DFT results

With EAM (force field), we obtain for Pt5Cu3 (space group P4/mmm, no. 123) a volume of 13.4 Å³/atom.

Calculations on WIr4 (space group I4/m) with r²SCAN+rVV10 yield a density of states within about 0.2 eV of the Fermi level of 0.779 states/eV per atom.

Calculations on AlAu3O6 (space group C2/m, no. 12) (+1% uniaxial strain along [010], other dimensions held) with DD-r²SCANH yield a theoretical band gap of 2.25 eV.

Calculations on LiCuBi2Se4 (space group P2/m) with PET-OMat-S (machine-learned potential) (remark: without LO-TO splitting) yield a highest zone-center phonon frequency of 218 cm-1.

With SCAN0, we obtain for CuAgAl2Te4 (space group P1, no. 1) a theoretical band gap of 1.60 eV.

With r²SCAN+rVV10, we obtain for Rb3TaTe4 (space group I-43m, no. 217) (+1.2% biaxial strain in the (001) plane) a mean electron effective mass of 0.82 m_e.

With DFT (PBEsol), we obtain for cobalt(II) telluride (space group I4/m, no. 87) an elastic constant C33 of 212.9 GPa, an elastic constant C44 of 64.44 GPa, a Poisson's ratio (Hill average) of 0.349, a longitudinal speed of sound in a polycrystal of 4.308 km/s, a transverse speed of sound in a polycrystal of 2.075 km/s and an elastic Debye temperature of 262.3 K.

With hybrid DFT (HSE06), we obtain for RuCoAg2Al6 (space group P3m1, no. 156) (-1.2% biaxial strain in the (10-10) plane) a theoretical band gap of 0.00 eV.

With DFT (PBEsol), we obtain for BeCu2GeS4 (space group Ama2) (remark: doubtful: it relaxed to a cell whose proportions differ from the given one's by over 8%) an onset of strong absorption (10 per μm) of 1.434 eV, a reflectance at 589 nm of 28.96 %, a refractive index at 589 nm of 3.201, an extinction coefficient at 589 nm of 0.613, a refractive index at 193 nm of 2.592 and an extinction coefficient at 193 nm of 1.769.

With hybrid DFT (HSE06), we obtain for ZrVCu2Ga4 (space group P4mm) (+3% uniaxial strain along [100], other dimensions held) a density of states within about 0.2 eV of the Fermi level of 0.397 states/eV per atom, an energy relative to the unstrained cell of 8.197 meV/atom and a uniaxial stress, positive in tension of 5.552 GPa.

With DFT (r2SCAN), we obtain for YNiGe2 (space group Cmcm, no. 63) (+2% biaxial strain in the (010) plane) a density of states within about 0.2 eV of the Fermi level of 0.392 states/eV per atom, an energy relative to the unstrained cell of 4.556 meV/atom and a mean in-plane stress, positive in tension of 2.190 GPa.

With DFT (r2SCAN), we obtain for Mg3Cd2BeSe6 (space group P3m1, no. 156) a hole mass (harmonic mean over directions) of 0.479 m_e.

Calculations on Ti2Co3Cu (space group R-3m, no. 166) with DFT (r2SCAN) (remark: doubtful) yield a formation energy of -0.19 eV/atom.

With PET-OMat-S (machine-learned potential), we obtain for Ir3Ge7-type molybdenum antimonide (-2% uniaxial strain along [001]) an energy relative to the unstrained cell of 3.790 meV/atom and a uniaxial stress, positive in tension of -2.655 GPa.

With DFT (r2SCAN), we obtain for Al4N2PAs (space group Cm, no. 8) a volume of 15.4 Å³/atom.

With DFT (PBEsol), we obtain for Ga2Al4P5As (space group P3m1, no. 156) a hole mass (harmonic mean over directions) of 0.343 m_e, a shear modulus (Hill average) of 46.76 GPa, a Young's modulus (Hill average) of 118.2 GPa, an elastic constant C11 of 154.9 GPa and an elastic constant C12 of 52.68 GPa.

Calculations on HfMnCoRh (space group F-43m, no. 216) with DFT (PBEsol) yield a volume of 14.2 Å³/atom.

With r²SCAN+rVV10, we obtain for Pb2ZrTiO6 (space group Fm-3m) a mean electron effective mass of 0.77 m_e.

Calculations on Nb2VCr (space group P4/mmm, no. 123) (on the lattice of Nb2VMo) with vdW-DF3-opt1 yield a density of states within about 0.2 eV of the Fermi level of 1.504 states/eV per atom and a mean Fermi velocity of 3.777 10⁵ m/s.

With DFT (PBEsol), we obtain for Mg2MnN3 (space group P-1, no. 2) (-1% uniaxial strain along [001]) (remark: doubtful: the gap is so narrow that the bands may be crossed or inverted) a theoretical band gap of 0.10 eV.

With DFT (r2SCAN), we obtain for Ag4Al3 (space group I4mm, no. 107) a theoretical band gap of 0.00 eV.

With DFT (r2SCAN), we obtain for Ba2NbMoO6 (space group Fm-3m, no. 225) (remark: not the ground state; doubtful) a formation energy of -2.96 eV/atom.

With DFT (r2SCAN), we obtain for W3N (space group P6322, no. 182) a volume of 13.3 Å³/atom.

With vdW-DF-cx, we obtain for Zn4C (space group Pm-3m, no. 221) a volume of 14.0 Å³/atom.